First-principles data

1. La6 P3 S2 Se1 (C2/m, no. 12): r²SCAN+rVV10 mean La Bader volume 22.6 Å^3, mean P Bader volume 31.8 Å^3, mean Se Bader volume 32.6 Å^3, mean S Bader volume 29.9 Å^3
2. Mg-Ru-Cu-Ga compound MgRuCuGa (Pmmm, no. 47): DFT-r2SCAN mean Mg Bader volume 5.0 Å^3, mean Ru Bader volume 20.6 Å^3, mean Cu Bader volume 15.6 Å^3, mean Ga Bader volume 14.1 Å^3
3. manganese germanide (Mn$_{2}$Ge) (I4/mmm, no. 139): DFT-r2SCAN mean Mn Bader volume 12.4 Å^3, mean Ge Bader volume 19.5 Å^3
4. calcium palladium gallium phosphide (Ca$_{2}$Pd$_{7}$GaP$_{3}$) (I$\bar{4}$m2, no. 119): DFT-r2SCAN mean Ca Bader volume 12.8 Å^3, mean Pd Bader volume 18.2 Å^3, mean Ga Bader volume 12.8 Å^3, mean P Bader volume 17.4 Å^3
5. lithium silver chloride (Li$_{5}$AgCl$_{6}$) (C2/m, no. 12): DFT-r2SCAN mean Li Bader volume 3.7 Å^3, mean Ag Bader volume 18.4 Å^3, mean Cl Bader volume 29.3 Å^3
6. Pt-Ag compound Pt$_{4}$Ag (I4/mmm, no. 139): DFT-r2SCAN mean Pt Bader volume 15.9 Å^3, mean Ag Bader volume 14.7 Å^3
7. niobium aluminum nitride (Nb$_{3}$Al$_{2}$N) (P4$_{1}$32, no. 213): DFT-r2SCAN mean Nb Bader volume 15.7 Å^3, mean Al Bader volume 14.8 Å^3, mean N Bader volume 10.2 Å^3
8. Ca10AlTi8TaSi10O50 (P-1): DFT-r2SCAN mean Ca Bader volume 11.9 Å^3, mean Al Bader volume 3.2 Å^3, mean Ti Bader volume 6.7 Å^3, mean Ta Bader volume 8.8 Å^3, mean Si Bader volume 2.8 Å^3, mean O Bader volume 14.1 Å^3
9. strontium bismuth manganese oxide (SrBiMn$_{2}$O$_{6}$) (Cm, no. 8): r²SCAN+U mean Sr Bader volume 15.2 Å^3, mean Bi Bader volume 17.4 Å^3, mean Mn Bader volume 7.0 Å^3, mean O Bader volume 11.8 Å^3
10. S5 Sc6 Se1 (C2/m, no. 12): DFT-r2SCAN mean Sc Bader volume 10.9 Å^3, mean Se Bader volume 28.0 Å^3, mean S Bader volume 24.9 Å^3
11. rubidium nickel palladium fluoride (RbNiPdF$_{6}$) (C2, no. 5): r²SCAN+U mean Rb Bader volume 26.8 Å^3, mean Ni Bader volume 9.0 Å^3, mean Pd Bader volume 12.6 Å^3, mean F Bader volume 15.3 Å^3
12. yttrium hafnium fluoride (YHf$_{2}$F$_{11}$) (Ibam, no. 72): DFT-r2SCAN mean Y Bader volume 11.9 Å^3, mean Hf Bader volume 9.6 Å^3, mean F Bader volume 14.4 Å^3